crystal, system, theory, remark, charge state of lowest formation energy for E_F from E_v to E_c of 4H-SiC [e]
O vacancy close to the interface of polar 4H-SiC surfaces with nitrided SiO2, "nitrided SiO2/4H-SiC(0001) interface 1 (Si face), 4.6 Å into the a-SiO2, site coordinated by 2 Si", HSE06, one site in one model; shallow levels aren't counted, 0.00